Computed values

We ran harmonic transition-state theory on optB88-vdW//rev-vdW-DF2 on the reaction MoO2Cl2* → MoO2Cl* + Cl* on Mo(110) precovered with 3.6 C2H5 per nm² (1.12 nm² cell) (remark: the same calculation in rev-vdW-DF2 missed its lab check on clean surfaces' barriers; no saddle, and the path may rise further; may be too fast, as any rise to the separated fragments isn't counted) and found that its log10 of the reaction probability per collision from the gas (300 °C, if the layer doesn't block it) is 0.0.
When the reaction SiCl4* → SiCl3* + Cl* on Si-terminated tetragonal MoSi2(112) precovered with 12.1 O per nm² (1.24 nm² cell) is calculated with harmonic transition-state theory on r2SCAN+rVV10//rev-vdW-DF2 (remark: the same calculation in rev-vdW-DF2 missed its lab check on clean surfaces' barriers; the layer has a lower arrangement that the search missed; the surface itself rearranges; may include a further rebuilding of the surface), the log10 of the reaction probability per collision from the gas (300 °C, if the layer doesn't block it) is -11.4.
We ran harmonic transition-state theory on rev-vdW-DF2 on C2H4* → CH2CH* + H* on Rh(111) precovered with 6.0 CH3C/nm² (1.01 nm² cell) (remark: this method missed its lab check on clean surfaces' barriers; any barrier to entering the layer is left out) and found that its log10 of the reaction probability per collision from the gas (300 °C, if the layer doesn't block it) is -0.7.
When O2_ads → 2 O_ads on Ru(0001) (preadsorbed acac, 2.5 nm⁻²) (1.59 nm² cell, acac: acetylacetonate) is calculated with harmonic transition-state theory on r2SCAN+rVV10//rev-vdW-DF2 (remark: the same calculation in rev-vdW-DF2 missed its lab check on clean surfaces' barriers; the barrier may be far too high, as the top wasn't joined to the reactant; any barrier to entering the layer is left out; no saddle, as the path falls straight to the products), the log10 of the reaction probability per collision from the gas (300 °C, if the layer doesn't block it) is 0.0.
When the reaction N2H4* → 2 NH2* on Ir(111) precovered with 1.9 (MeCp) per nm² (1.61 nm² cell) is calculated with harmonic transition-state theory on optB88-vdW//rev-vdW-DF2 (remark: the same calculation in rev-vdW-DF2 missed its lab check on clean surfaces' barriers; any barrier to entering the layer is left out), the log10 of the reaction probability per collision from the gas (300 °C, if the layer doesn't block it) is 0.0.
When the reaction Cu(hfac)(vtms)* → Cu(CF3C(O)CC(CF3)O)(vtms)* + H* on Al-terminated θ-CuAl2(001) precovered with 15.9 Al per nm² (1.83 nm² cell, hfac: hexafluoroacetylacetonate, vtms: vinyltrimethylsilane, SiC5H12) is calculated with harmonic transition-state theory on rev-vdW-DF2 (remark: this method missed its lab check on clean surfaces' barriers; the barrier may be far too high, as the path may not begin at the reactant's lowest pose; may be too fast, as any rise to the separated fragments isn't counted), the log10 of the reaction probability per collision from the gas (300 °C) is -0.9.
We ran harmonic transition-state theory on rev-vdW-DF2 on AlH2(CH3)* → AlH2* + CH3* on Al/Ir-terminated IrAl(110) (remark: this method missed its lab check on barriers; the barrier may be far too high, as the path may not begin at the reactant's lowest pose) and found that its log10 of the reaction probability per collision from the gas (300 °C) is 0.0.